With DFT (LDA), we obtain for polar orthorhombic (Pca21) HfO2 with Sc on 6.25% of the cation sites and W on 3.12% of the cation sites (stress-free, one quasi-random Hf29Sc2WO64 cell, single domain, axis 1 the long one and 3 along the polarization as counted from fluorite) (remark: not checked against measurements) an elastic constant C44 of 94 GPa, an elastic constant C55 of 98 GPa and an elastic constant C66 of 140 GPa.
With r2SCAN on r2SCAN+rVV10 geometries, we obtain for a C atom (bonded to 3 H and N; C-N 1.45 Å; one of 4 alike) of intact adsorbed ZrCp(NMe2)3 on Ir(111)-(2×2)-O (θ = 1/4, fcc sites) (at a coverage of 0.98/nm²) a Bader charge of C (ground state) of 0.40 e and a range of the initial-state C 1s shifts over the like atoms (highest less lowest) of 0.27 eV.
Calculations on the gas-phase dissociative electron attachment e⁻ + AsClBr2 → AsBr2 + Cl⁻ with CCSD(T)//ωB97X-D3(BJ) (remark: not checked against measurements) yield a thermochemical threshold energy at 0 K of -0.47 eV.
Calculations on a Zn atom (bonded to 4 O and 1 H; to 4 O without the defect; 2.16 Å from the defect) at interstitial H (charge -1; as H on metal; nearest metals Zn at 1.7 Å, Zn at 2.0 Å, Zn at 2.2 Å, Zn at 3.0 Å and Ga at 3.2 Å) in amorphous ternary oxide containing gallium and zinc in a mole ratio of 1 to 5 with HSE06 on r2SCAN geometries (remark: such values missed their lab check; a learned potential made the glass; usually not the lowest form at this charge) yield a quadrupole coupling C_Q of ⁶⁷Zn of 17.4 MHz.
With DFT (r2SCAN), we obtain for B replacing Si at the coincidence-lattice interface between Ru(0001) and Si-terminated CoSi2(111) (Si-site substitution 2.5 Å from the interfacial plane, one impurity atom per 0.86 nm², supercell of 7:13 surface unit cells, 5.2° in-plane rotation, 2% and 2% strain applied to Ru) (remark: not checked against measurements; an idealized interface, with no sites tried inside the Ru) a segregation energy from a substitutional site in bulk CoSi2 (negative if bound) of -1.11 eV.
With r2SCAN+rVV10, we obtain for Zr in place of Nb at the 180° domain wall on (11-20) in R3c LiNbO3 (the Y wall, charge -1, defect at (0.5, 0.5, 0.5) of the non-polar parent's rhombohedral cell, one defect per 82 Å² of wall) (remark: not checked against measurements; uncorrected for its images' field, which can attract the wall) a binding energy to the wall (positive if they attract) of 0.101 eV and a size of its energy difference between the two domains of 0.000 eV.
With LAK on r2SCAN geometries, we obtain for an In atom (bonded to 6 O; 2.78 Å from the defect) at interstitial H (charge +1; as a hydroxyl; nearest metals In at 2.6 Å, In at 2.8 Å, In at 2.9 Å, In at 3.2 Å and In at 3.3 Å) in In2O3 (amorphous) (remark: such values missed their lab check, which had only other elements; a learned potential made the glass) a quadrupole coupling C_Q of ¹¹⁵In of -221 MHz.
With LAK on r2SCAN geometries, we obtain for a Zn atom (bonded to 4 O; 4.00 Å from the defect) at an O vacancy holding one H (charge +1; as H on metal; the missing O was bonded to 1 In, 1 Ga and 1 Zn; nearest metals Ga at 1.8 Å, Zn at 1.9 Å, In at 2.2 Å, In at 3.5 Å and Ga at 3.5 Å) in amorphous indium gallium zinc oxide with an atomic ratio of In:Ga:Zn = 2:1:2 (remark: such values missed their lab check; a learned potential made the glass) a quadrupole coupling C_Q of ⁶⁷Zn of 30.8 MHz.